First-principles data

Compound & Symmetry & Functional & Remark & Heat of formation [eV atom⁻¹] & measured \\
\hline
Cs2TeBr3I3 & R3m & SevenNet-l3i5 (machine-learned potential) & - & -1.07 & - \\
nickel arsenide (NiAs) & Cmc2_1 & PBE & - & -0.29 & NiAs (hexagonal, P63/mmc): formation enthalpy = -72 kJ/mol, or -0.373 eV/atom (298 K) \\
CdIn & P-6m2 & LAK & doubtful: it includes the strain energy of another functional's geometry & 0.05 & - \\
ordered MoS0.25Te1.75 & Pm & LDA & - & -0.30 & - \\
ordered InGa0.5Al0.5S3 & R3 & PBE & doubtful: it includes the strain energy of another functional's geometry & -0.65 & - \\
ordered PtS0.75Se0.75Te0.5 & Pm & PBE+D3(BJ) & - & -0.39 & - \\
SiC & Cm & PBE & doubtful: it includes the strain energy of another functional's geometry & 0.00 & SiC (phase not stated): formation enthalpy = -65.3 kJ/mol, or -0.338 eV/atom (298 K) \\
Ga3InAs4 & Cm & revPBE+D3(BJ) & doubtful: it includes the strain energy of another functional's geometry & -0.22 & - \\